Calculated properties

With DFT-r2SCAN, we obtain for Y2NiPdGa4 [Amm2] a real relative permittivity (n² − k²) at 633 nm of -1.9 and an ε″(633 nm) of 20.

With DFT-r2SCAN, we obtain for Y2RhIrB2N2 [P-4m2] a real relative permittivity (n² − k²) at 633 nm of 3.8 and an ε″(633 nm) of 11.

Calculations on La6Pt5 [C2/m] with DFT-r2SCAN yield a real relative permittivity (n² − k²) at 633 nm of -11 and an ε″(633 nm) of 14.

Calculations on ZrPtAl [P-62m] with DFT-r2SCAN yield a real relative permittivity (n² − k²) at 633 nm of 2.9 and an ε″(633 nm) of 24.

With DFT-r2SCAN, we obtain for Ca4AgInN2 [Amm2] a real relative permittivity (n² − k²) at 633 nm of 3.7 and an ε″(633 nm) of 8.9.

Calculations on Ca2NiGa3 [P63/mmc] with DFT-r2SCAN yield a real relative permittivity (n² − k²) at 633 nm of -5.7 and an ε″(633 nm) of 21.

Calculations on PtGe2 (platinum digermanide) [Pnnm] with DFT-r2SCAN yield a real relative permittivity (n² − k²) at 633 nm of 11 and an ε″(633 nm) of 12.

Calculations on Sc4AuC2P [P-6m2] with DFT-r2SCAN yield a real relative permittivity (n² − k²) at 633 nm of 15 and an ε″(633 nm) of 23.